Simulation summary

- InGa4Al3As8 (space group R3m): PBEsol aggregate shear-wave velocity VS 2.852 km s⁻¹, Debye temperature derived from elastic moduli 330.1 K
- Ni3CuAl2 (space group P3m1): PBEsol aggregate shear-wave velocity VS 2.886 km s⁻¹, Debye temperature derived from elastic moduli 421.4 K
- TaW2Cr (space group Imm2): HSE06 E_form 0.25 eV/atom
- In3B2P2As3 (space group R3m): MACE-MPA-0 (machine-learned potential) elastic modulus C44 16.32 GPa, νH 0.414, HV (empirical estimate) 1.870 GPa, polycrystalline P-wave velocity 4.167 km s⁻¹, aggregate shear-wave velocity VS 1.593 km s⁻¹, Debye temperature derived from elastic moduli 191.4 K
- Ti3N4 (space group R-3m): PET-OMAD-S (machine-learned potential) arithmetic mean of the Voigt and Reuss shear moduli 80.14 GPa, E_VRH 215.1 GPa, elastic modulus C11 413.1 GPa, elastic modulus C12 192.9 GPa, elastic modulus C13 143.8 GPa, elastic modulus C33 298.8 GPa
- Ba2AlGa3O8 (space group P1): HSE06 calculated electronic band gap 5.16 eV
- Cu2HgPbS4 (space group I-42m): r2SCAN (remark: without LO-TO splitting) highest phonon wavenumber at q = 0 (without LO–TO splitting) 296 cm-1
- Rb2KNbO4 (space group I-42m): LDA (remark: doubtful: it includes the strain energy of another functional's geometry) E_form -2.39 eV/atom